At the r2SCAN level, the (100) face of RbCuZrS3 (P21/m) shows a surface formation energy of 0.4 J/m^2.